At the G₀W₀@r2SCAN level, Sr2AlSiO6 in Fm-3m, no. 225 shows a G0W0/r2SCAN relative band narrowing at E_F of 12 %, an occupied quasiparticle bandwidth from one-shot GW on r2SCAN of 10.15 eV and a quasiparticle residue Z_F at the Fermi surface in G₀W₀ starting from r2SCAN of 0.49.
At the G₀W₀@r2SCAN level, NbF3 in Pm-3m, no. 221 shows a G0W0/r2SCAN relative band narrowing at E_F of 22 %, an occupied quasiparticle bandwidth from one-shot GW on r2SCAN of 1.03 eV and a quasiparticle residue Z_F at the Fermi surface in G₀W₀ starting from r2SCAN of 0.43.
According to G₀W₀@r2SCAN, SbO2 in Pbcn, no. 60 has a G0W0/r2SCAN relative band narrowing at E_F of 0.00 %, an occupied quasiparticle bandwidth from one-shot GW on r2SCAN of 12.02 eV and a quasiparticle residue Z_F at the Fermi surface in G₀W₀ starting from r2SCAN of 0.64.
At the G₀W₀@r2SCAN level, KBa3Hf2Nb2O12 in P4/mmm, no. 123 shows a G0W0/r2SCAN relative band narrowing at E_F of 3 %, an occupied quasiparticle bandwidth from one-shot GW on r2SCAN of 0.80 eV and a quasiparticle residue Z_F at the Fermi surface in G₀W₀ starting from r2SCAN of 0.59.